First-principles data

compound	symmetry	theory	enthalpy of formation [eV/atom]
Mn3CoFe6Ni6	I4mm	DFT (r2SCAN)	-0.06